Simulation summary

Q: What does r²SCAN molecular dynamics give for one impact of a neutral 50 eV Ar atom on reconstructed clean β-Si$_3$N$_4$(0001) (incident along the normal, on a line that passes 1.78 Å from N 0.8 Å below the top and 0.46 Å from Si 1.9 Å below the top, slab at 0 K, depths below the host's highest atom, negative above it) (remark: one trajectory, not a mean)?
A: The kinetic energy of the slab (at 217.5 fs) is 13.61 eV and the kinetic energy of the slab (at 260.1 fs) is 10.25 eV.

Task: estimate the r²SCAN molecular dynamics result for one impact of a neutral 50 eV Kr atom on adsorbate-free monoclinic HfO$_2$($\bar{1}$11) (incident along the normal, on a line that passes 0.80 Å from O 1.2 Å below the top and 1.59 Å from Hf 1.2 Å below the top, slab at 0 K, depths below the host's highest atom, negative above it) (remark: one trajectory, not a mean).
Answer: kinetic energy of the slab (at 35.7 fs) 11.10 eV, kinetic energy of the slab (at 42.8 fs) 17.25 eV, kinetic energy of the slab (at 141.3 fs) 16.86 eV, kinetic energy of the slab (at 263.6 fs) 15.41 eV, kinetic energy of the slab (at 372.1 fs) 13.68 eV and kinetic energy of the slab (at 492.1 fs) 11.48 eV